Calculated properties

formula	symmetry	case	method	remark	result
amorphous In-Zn oxide (In:Zn = 1:1)	-	In atom (bonded to 5 O; 3.98 Å from the defect) at an O vacancy (charge 0; the missing O was bonded to 1 In and 3 Zn; nearest metals In at 1.9 Å, Zn at 2.0 Å, Zn at 2.3 Å, Zn at 2.4 Å and In at 2.9 Å)	LAK on r2SCAN geometries	such values missed their lab check, which had only other elements; a learned potential made the glass; it may ionize in a larger cell; the sign means little, as η is near 1	quadrupole coupling C_Q of ¹¹⁵In -132 MHz
layered hexagonal (held flat) Al0.75Sc0.25N with Hf on 4.17% of the cation sites and C on 4.17% of the anion sites	-	stress-free, one quasi-random Al34Sc12Hf2C2N46 cell	HSE06 on r2SCAN+rVV10 geometries	not checked against measurements	highest filled level relative to the wurtzite phase's (aligned at the anions) 1.01 eV; lowest empty level relative to the wurtzite phase's (aligned at the anions) -0.33 eV
wurtzite GaN co-doped with Be (25% of cation sites) and Hf (25% of cation sites)	-	zero stress, one Ga₂₄Be₁₂Hf₁₂N₄₈ SQS supercell, best unconstrained minimum-energy path found for switching 48 f.u.	DFT (LDA)	not checked against measurements	switching barrier 65.0 meV per formula unit
the reaction AlCl3* → AlCl2* + Cl* on Al-terminated Al3Ta(110) precovered with 7.2 Br per nm²	-	1.4 nm² cell	r2SCAN+rVV10//rev-vdW-DF2	the same calculation in rev-vdW-DF2 missed its lab check on clean surfaces' barriers; the layer has a lower arrangement that the search missed; the surface itself rearranges; may include a further rebuilding of the surface; it binds differently on the clean surface	energy of the transition state less that on the clean surface, both relative to the gas 1.47 eV
isolated Mg adatom on Rh(111) at an A step (square microfacet)	-	-	r2SCAN+rVV10	the slab's magnetism may be an artefact	energy at the step's foot relative to the terrace -0.900 eV
ordered Hf₀.₅Zr₀.₅O₂	Pc	complex formed by hafnium-site scandium and hafnium-site scandium, polar orthorhombic phase, Hf and Zr in alternate (001) planes, charge -1, spin 1/2, about C1 symmetry, nucleus: Sc with 7 O at 2.06 to 2.30 Å, part of the defect, 2.25 Å from the atom with the most spin	PBEsol on HSE06 geometries	this charge is never the stable one	net spin on the atom (in its Voronoi cell) -0.009 electrons
4H-silicon carbide	-	iridium interstitial defect, 4H polytype, charge 0, spin 1/2, about C1 symmetry, nucleus: C with 4 Si at 1.82 to 2.06 Å and 1 Ir at 2.15 Å, 3.36 Å from the atom with the most spin	DD-PBE0 on HSE06 geometries	-	isotropic ¹³C hyperfine coupling a 0.44 MHz; axial ¹³C hyperfine coupling b (A∥ = a + 2b) 6.44 MHz; net spin on the atom (in its Voronoi cell) 0.064 electrons
chlorinated α-Al2O3(0001), with 5.1 terminal Cl and 5.1 bridging OH per nm²	-	reaction O-H* + SiH2Cl2 → O-SiH2Cl* + HCl (first ligand exchange), 1.37 nm² cell	RPBE//r2SCAN+rVV10	not checked against measurements	adsorption energy before reaction (negative if bound) 0.46 eV; reaction energy (from the separated reactants to the separated products) 2.52 eV; reaction energy (from the separated reactants to the separated products, at the best site found) 2.04 eV; reaction energy (from the separated reactants to the adsorbed products, before desorption) 2.81 eV; desorption energy of the gaseous product -0.29 eV
gaseous InMe2(nPr)	-	name: dimethyl(propyl)indium	binary-encounter-Bethe (BEB) theory on Hartree-Fock orbitals with an ωB97M-V threshold	this method missed its lab check	peak total electron-impact ionization cross section 18.5 Å²
amorphous form of Ga₂O₃	-	Ga atom (with a share of the trapped electrons; neighbours O at 1.91, 1.93 and 2.02 Å; nearest metal Ga at 2.40 Å; 1.63 Å from the defect) at an O vacancy holding one H (charge -1; as H on metal; the missing O was bonded to 3 Ga; nearest metals Ga at 1.6 Å, Ga at 1.9 Å, Ga at 2.1 Å, Ga at 3.2 Å and Ga at 3.4 Å)	DFT (r2SCAN)	such values missed their lab check; a learned potential made the glass; metals trap two of the electrons; the sign means little, as η is near 1	quadrupole coupling C_Q of ⁷¹Ga -32.1 MHz; field-gradient asymmetry η 0.91
Pt(CH3)3Cp adsorbed on Si-terminated PtSi(011) (axes b < a < c) precovered with 3.8 CH3 per nm²	-	cell cross-section 1.58 nm^2	r2SCAN+rVV10//rev-vdW-DF2	the same calculation in rev-vdW-DF2 missed its lab check on clean surfaces; it binds differently on the clean surface	change in adsorption energy from the clean surface (positive if weaker) -0.87 eV
amorphous ternary oxide containing gallium and zinc in a mole ratio of 1 to 5	-	Zn atom (with a share of the trapped electrons; neighbours O at 1.99, 2.01 and 2.13 Å; nearest metal Zn at 2.48 Å; 1.72 Å from the defect) at an O vacancy holding one H (charge -1; as H on metal; the missing O was bonded to 4 Zn; nearest metals Zn at 1.6 Å, Zn at 1.7 Å, Zn at 1.7 Å, Zn at 2.2 Å and Zn at 3.5 Å)	LAK ΔSCF on r2SCAN geometries	not checked against measurements; a learned potential made the glass; metals trap two of the electrons, and in HSE06 such forms are almost never as stable as charge +1; without the cell's charged background, about 0.2 eV higher per unit of positive charge	core-level Zn 2p binding-energy shift (relative to its element's mean in the defect-free film) 0.22 eV
CH₂CH₂C(O)CHCCCH_ads on iridium (100)	-	-	optB88-vdW//rev-vdW-DF2	the same calculation in rev-vdW-DF2 missed its lab check	formation energy (against CH4(g), H2O(g) and H2(g)) 6.38 eV
amorphous ternary oxide containing indium and zinc in a mole ratio of 5 to 1	-	metal with a share of the trapped electrons at interstitial H (charge -1; with two electrons trapped on metals)	DFT (r2SCAN)	such values missed their lab check, which had only other elements; a learned potential made the glass; most sites may ionize in a larger cell; some sites aren't minima in HSE06; most sites include a lasting rearrangement of the glass; most sites are probably less stable than at charge +1	size of the quadrupole coupling C_Q of ¹¹⁵In (mean over the 14 sites where it's bonded to 5 O) 232 MHz
a single Mn adatom on bare NiSi(010), in the setting Pnma, whose b is the shortest axis	-	-	rev-vdW-DF2	the same calculation in r2SCAN+rVV10 missed its lab check on barriers; probably depends on the cell's size; the thin slab distorts; the surface is metastable, as it has a lower form	hopping diffusion barrier in the second easiest direction 1.406 eV
alpha-quartz SiO2	P3221	C on O's site next to interstitial Cu, net spin 1 μB at charge +2 and 2 μB at charge +1	hybrid DFT (HSE06)	may be a broken-symmetry spin state; the spin is unsure; such values missed their lab check	relaxation energy (charge +2, from the geometry of charge +1) 1.12 eV; relaxation energy (charge +1, from the geometry of charge +2) 1.13 eV
SiO₂/Si₀.₇₅Ge₀.₂₅(110) system with the in-plane lattice parameter fixed to that of Si	-	O atom (bonded to 1 B at 1.36 Å and 1 Si at 1.63 Å with an angle of 141°; bonded to the added B; 1.7 Å into the amorphous SiO2 from the interface) at a Si dangling bond (backed by two O and one Si) with B in place of the Si (charge 0; 1.1 Å into the amorphous SiO2 from the interface) in a stack	r2SCAN ΔSCF on HSE06 geometries	atoms' shifts narrowly missed their lab check; one small model of the interface	core-level O 1s binding-energy shift (relative to the same atom without the defect) 0.33 eV
4H polytype of SiC (P6₃mc) with magnesium substituted for 2.78% of its carbon atoms (1.3×10²¹ dopants per cm³)	-	periodic array of neutral dopants, site beside 4 Si (quasi-cubic), at the undoped r2SCAN lattice, site symmetry 1, no spin-orbit coupling	DFT (r2SCAN)	not checked against measurements; another form is close in energy, and other methods may prefer it	calculated mean energy of the third-lowest impurity band in the gap (above the valence band edge) 2.81 eV; calculated bottom of the third-lowest impurity band in the gap (above the valence band edge) 2.56 eV; calculated top of the third-lowest impurity band in the gap (above the valence band edge) 3.09 eV; filling of the third-lowest impurity band in the gap 0.0 %; share on Mg of the third-lowest impurity band in the gap 5.0 %; share on Mg's neighbors of the third-lowest impurity band in the gap 39 %
phosphorus adatom on molybdenum (211)	-	-	transition-state theory on r2SCAN+rVV10	this method missed its lab check on barriers; the slab's magnetism may be an artefact	rate per path of hopping in the easiest direction (25 °C) 120 s⁻¹; rate per path of hopping in the easiest direction (100 °C) 16000 s⁻¹; rate per path of hopping in the easiest direction (250 °C) 4.3e+06 s⁻¹; rate per path of hopping in the easiest direction (400 °C) 9.4e+07 s⁻¹
zinc-blende gallium arsenide	F4̄3m	gallium-site tantalum, charge 0, spin 1, about Td symmetry, nucleus: As with 4 Ga at 2.45 to 2.46 Å, 6.2 Å from the atom with the most spin, mean of 12 alike	PBEsol on HSE06 geometries	-	quadrupole coupling eQVzz/h of ⁷⁵As -1.86 MHz; net spin on the atom (in its Voronoi cell) 0.005 electrons
(001) facet of SnF₄	-	ligand transfer F* + GeCl4 → Cl* + GeFCl3, which hands Cl to a top Sn atom (originally bonded to 6 F), 1.65 nm^2 surface supercell	transition-state theory on r2SCAN+rVV10	this method missed its lab check on barriers	log10 of the rate of crossing the barrier in s⁻¹ (from the gas at 1 Torr, per free site, 150 °C) -6.6; log10 of the rate of crossing the barrier in s⁻¹ (from the gas at 1 Torr, per free site, 250 °C) -5.2; log10 of the rate of crossing the barrier in s⁻¹ (from the gas at 1 Torr, per free site, 350 °C) -4.3; log10 of the rate constant of crossing the barrier in s⁻¹ (from the adsorbed state, 150 °C) 0.7; log10 of the rate constant of crossing the barrier in s⁻¹ (from the adsorbed state, 250 °C) 2.8; log10 of the rate constant of crossing the barrier in s⁻¹ (from the adsorbed state, 350 °C) 4.2
CuAl2	I4/mcm	cleavage on the (100) plane, C16 structure, a cut that shares one atomic plane's atoms between the two sides, with Al outermost on both sides	DFT (r2SCAN)	this cut was chosen for its relaxed work, and a flat one may break fewer bonds	traction (at a rigid opening of 0.15 Å) 8.98 GPa; traction (at a rigid opening of 0.3 Å) 15.0 GPa; traction (at a rigid opening of 0.45 Å) 18.1 GPa; traction (at a rigid opening of 0.6 Å) 19.2 GPa; traction (at a rigid opening of 0.65 Å) 19.3 GPa; traction (at a rigid opening of 0.8 Å) 18.8 GPa
wurtzite-structure BeO with 25% of its cation sites occupied by Zn	-	fully relaxed, single Be₃₆Zn₁₂O₄₈ SQS	hybrid DFT (HSE06)	not checked against measurements	lattice constant a 2.829 Å; lattice constant c 4.572 Å
wurtzite aluminum nitride	-	complex formed by aluminum-site hafnium and aluminum-site scandium, charge 0, spin 1/2, about C1 symmetry, nucleus: Al with 4 N at 1.88 to 1.89 Å, 5.4 Å from the atom with the most spin	hybrid DFT (HSE06)	-	quadrupole coupling eQVzz/h of ²⁷Al 1.73 MHz; field-gradient asymmetry η 0.33; net spin on the atom (in its Voronoi cell) 0.005 electrons; net s spin on the atom (in its PAW sphere) 0.002 electrons; net p spin on the atom (in its PAW sphere) 0.002 electrons
solid Cu(thd)2	-	2 formula units per primitive cell of the P21/c molecular crystal	rev-vdW-DF2	this method missed its lab check on differences between like compounds; melting and decomposition are ignored; this method overstates metal-organics' vapor pressures, on average over tenfold; a very soft mode may overstate the entropy and pressure; this functional's sublimation energies depend on the pseudopotentials	log10 of the vapor pressure in Pa (125 °C) -0.1; log10 of the vapor pressure in Pa (175 °C) 2.0
clean (100) surface of TiN	-	one impact of a neutral 5 eV H atom, incidence along the surface normal, lateral distance 1.08 Å to an N at the top and 1.12 Å to a Ti 0.2 Å below the top, slab temperature 0 K, at peak projectile force	DFT (r2SCAN)	not checked against measurements; one trajectory, not a mean; leaves out the loss to the electrons, which may be larger	potential energy (relative to the slab at rest and the projectile far away) 3.94 eV
wet-etch step in which HF and H₃O⁺ in water jointly break the Si-N bond of the SiCN cluster model SiF₃-N(CH₃)₂	-	3 extra explicit H2O, [preassociated etchant] = 1 M, associative mechanism	LC-ωPBE-D3(BJ)/SMD//B3LYP-D4	this method missed its lab check	Gibbs energy of the reactant complex relative to the separated reactants (25 °C) 29.7 kJ/mol; Gibbs energy of the first transition state relative to the separated reactants (Si-F forms and 2 H transfers, 25 °C) 40.0 kJ/mol; Gibbs energy of the first intermediate relative to the separated reactants (adduct, 25 °C) -63.9 kJ/mol; Gibbs energy of the second transition state relative to the separated reactants (Si-O forms, 25 °C) -41.2 kJ/mol; Gibbs energy of the second intermediate relative to the separated reactants (adduct, 25 °C) -67.3 kJ/mol; Gibbs energy of the third transition state relative to the separated reactants (Si-N breaks and H transfer, 25 °C) 6.7 kJ/mol
clean (111) surface of Cu₂O	-	Cl atom (in C3H7Cl2Si; bonded to Si, and to Cu of the surface) of reacted Si(nPr)Cl3 (split into C3H7Cl2Si (on Cu and O) and Cl (on Cu)), coverage = 0.81/nm2	r2SCAN ΔSCF on r2SCAN+rVV10 geometries	its lab check passed, but had no case like this; another termination may be more stable; the surface is metastable, as it has a lower form; includes a rearrangement of the slab; other products may be lower	core-level Cl 2p3/2 binding energy (from the vacuum level of the adsorbate-free surface, calibrated to one measured line) 205.61 eV
aqueous conversion of [Zr(C4H4O4)(OH)2(H2O)2] (distorted octahedral, singlet, ligand bound by 2 carboxyl O) to [Zr(C4H5O4)(OH)3(H2O)2] (octahedral, singlet, ligand bound by 1 carboxyl O, protonated at carboxyl O)	-	balanced by liquid water; ligand, in any protonation state: succinate	r2SCAN-D4/SMD//B3LYP-D4 with no outer waters	not checked against measurements	standard Gibbs energy change at 25 °C -6.4 kJ/mol
Ge(100)-(2×1), with one H on each dimer atom	-	reaction Ge-H* + Ti(OiPr)4 → Ge-OiPr* + TiH(OiPr)3 (ligand's swap with surface hydrogen), 1.28 nm² cell	r2SCAN+rVV10	-	zero-point correction to the adsorption energy before reaction 0.01 eV; zero-point correction to the reaction energy (from the separated reactants to the separated products) -0.02 eV
anatase TiO2	I41/amd	Ni on Ti's site, charge -2, spin 1, about D2d symmetry, nucleus: O with 2 Ti at 1.86 to 1.87 Å and 1 Ni at 2.09 Å, 2.09 Å from the atom with the most spin, mean of 2 alike	r2SCAN on HSE06 geometries	in a test radical the isotropic part was over 25% off the all-electron value	isotropic ¹⁷O hyperfine coupling a -19.8 MHz; axial ¹⁷O hyperfine coupling b (A∥ = a + 2b) -5.06 MHz
an O vacancy in amorphous In-Ga-Zn oxide (In:Ga:Zn = 3:2:1)	-	174-atom sample no. 1	HISS + transition-state theory with r2SCAN prefactors	a learned potential made the glass; not checked against measurements	log10 of the defect's diffusivity in cm²/s (charge +2, at 100 °C) -22.6; log10 of the defect's diffusivity in cm²/s (charge +2, at 200 °C) -17.9; log10 of the defect's diffusivity in cm²/s (charge +2, at 300 °C) -14.9; log10 of the defect's diffusivity in cm²/s (charge +2, at 400 °C) -12.8